DFT results

Compound, System, Method, Remark, Energy of the conduction valley at K relative to the valley between Γ and K (undoped host) [eV], Change on doping in the energy of the conduction valley at K relative to the valley between Γ and K [eV]
2H-MoS2 (P63/mmc) with a substitutional Nb_Mo density of 5.8×10²⁰ cm⁻³ (3.12% of the Mo sublattice), "non-SOC calculation, bulk layered phase, ordered array of charge-neutral dopants, undoped lattice constants from r2SCAN+rVV10", TASK on r2SCAN+rVV10 geometries, not checked against measurements, -0.072, 0.016